{"formula": "one Mo atom coadsorbed with 0.25 monolayer of C on Ru(0001)", "xc": "r²SCAN+rVV10", "remark": "the added element's arrangement is assumed", "distance to the nearest C atom (at the easiest hop's saddle) [Å]": 1.98, "height above the clean surface's outermost atom (at the easiest hop's saddle) [Å]": 0.85, "Bader charge (at the easiest hop's saddle) [e]": 0.81, "magnitude of its Hirshfeld spin moment (at the easiest hop's saddle) [μB]": 0.00}
{"formula": "Ru on graphene (one adsorbed atom)", "xc": "r²SCAN+rVV10", "distance to the nearest C atom (at its lowest site) [Å]": 2.24, "height above the clean surface's outermost atom (at its lowest site) [Å]": 1.72, "Bader charge (at its lowest site) [e]": 0.46, "magnitude of its Hirshfeld spin moment (at its lowest site) [μB]": 1.72}